We ran DFT-PBEsol on CdPb2S4Sn (R-3m, No. 166) (in the Pb2CdSnSe4 lattice) and found that its lowest optical phonon at the zone centre (negative if imaginary) is -66.37 cm⁻¹.
When Al3Pt2Sc (P6/mmm, No. 191) (in the YPt2Al3 lattice) is calculated with PET-OMAD-S (machine-learned potential), the lowest optical phonon at the zone centre (negative if imaginary) is -64.18 cm⁻¹.